Simulation summary

La2GeRuO8 [C2, no. 5] by r²SCAN and HSE06 (remark: has imaginary modes) → electronic contribution to the dielectric constant 4.70, n 2.17, birefringence δ 0.137, sub-bandgap reflectance 0.136, electronic polarizability volume 21.2 Å³ per formula unit, highest polar longitudinal optical phonon frequency 810 cm-1
ZnMnTi(PO4)3 [Cc] by r²SCAN+U → phonon contribution to the Helmholtz free energy (T = 50 K) 90 meV atom⁻¹, phonon contribution to the Helmholtz free energy (T = 100 K) 89 meV atom⁻¹, phonon contribution to the Helmholtz free energy (T = 200 K) 81 meV atom⁻¹, phonon contribution to the Helmholtz free energy (T = 298 K) 67 meV atom⁻¹, phonon contribution to the Helmholtz free energy (T = 600 K) -8 meV atom⁻¹, phonon contribution to the Helmholtz free energy (T = 1000 K) -158 meV atom⁻¹
AgGe2BO6 [C2/c, no. 15], hole-type charge carriers by HSE06+SOC (remark: The holes are so heavy that they may hop rather than move in bands, which the calculation assumes) → S (900 K, doping 1e+18 cm⁻³) 850 μV/K, S (900 K, doping 1e+19 cm⁻³) 651 μV/K, S (900 K, doping 1e+20 cm⁻³) 453 μV/K, S (900 K, doping 1e+21 cm⁻³) 251 μV/K
Ac2O3 [P-3m1, no. 164] by r2SCAN meta-GGA → centre of the most intense infrared absorption band 174 cm-1, infrared intensity IIR of the strongest IR-active phonon 1868 km/mol, total integrated IR intensity 4298 km/mol, highest polar longitudinal optical phonon frequency 520 cm-1
ZnSnAs2 [P-4m2, no. 115], mobile electrons by HSE06+SOC → S (600 K, doping 1e+18 cm⁻³) -328 μV/K, S (600 K, doping 1e+19 cm⁻³) -188 μV/K, S (600 K, doping 1e+20 cm⁻³) -80 μV/K
Hf3Te2 [I4/mmm, no. 139], temperature: 300 K by r²SCAN+rVV10 (remark: metallic, and in good metals electrons carry most of the heat; the lattice part leaves out scattering by electrons, so may be too high) → electronic thermal conductivity at 300 K from the Wiedemann–Franz law (r2SCAN) 12 W/(m K), phonon thermal conductivity (κph) 8.1 W/(m K), lattice thermal conductivity κ_pure of isotopically pure material 8.3 W/(m K), κL at 100 nm grain size 5.0 W/(m K), phononic thermal diffusivity 5.0 mm²/s, constant-volume heat capacity 1.62 MJ/(m³ K), heat-capacity-weighted mean anharmonic linewidth relative to frequency (%) 0.62
VPO4 [Pnma, no. 62] by r²SCAN+U and HSE06 → electronic contribution to the dielectric constant 3.28, ionic dielectric constant 4.45, n 1.81, birefringence δ 0.106, sub-bandgap reflectance 0.083, electronic polarizability volume 7.22 Å³ per formula unit
Fe4GaAl5 [Pmmm, no. 47] by r2SCAN meta-GGA (remark: has imaginary modes) → minimum phonon frequency (negative if imaginary) -39 cm-1, highest phonon frequency ω_max 419 cm-1